Ga DB backed by three N atoms near the GaN(1-100)/SiO2 interface, 0.7 Å into the GaN from interface 2, total charge 0, reaction: Ga• + HF → Ga-F + H
functional: HSE06
remark: one path at one site in one model; an end point may not be fully relaxed; more than one step, with one saddle converged; not checked against measurements
apparent reaction barrier measured from the isolated neutral dangling bond and gaseous HF: 1.72 eV